DFT results

## a free-standing (111) film of 5 cation layers cut from cubic P-43m ZrO2, at +1.5% biaxial strain, bare, held to its symmetry
r²SCAN+rVV10 results
remark: not checked against measurements
in-plane stress σ along the 7.33 Å cell vector (bulk reference at the same strain, + tensile, − compressive): 4.00 GPa
in-plane stress σ orthogonal to the 7.33 Å cell vector (bulk reference at the same strain, + tensile, − compressive): 4.00 GPa
magnitude of the in-plane shear stress along the 7.33 Å cell edge in the bulk crystal at the same strain: 0.00 GPa

## CH2NC(a) → CH2(a) + CN(a), RhAl(110), Al/Rh termination
harmonic transition-state theory on r²SCAN+rVV10//rev-vdW-DF2 results
remark: the same calculation in rev-vdW-DF2 missed its lab check on barriers
log10 k_fwd (s⁻¹) at 200 °C: 6.7
log10 k_fwd (s⁻¹) at 300 °C: 7.9
log10 k_fwd (s⁻¹) at 400 °C: 8.7
log10 of the reverse rate constant in s⁻¹ at 300 °C, per site at unit coverages: 5.0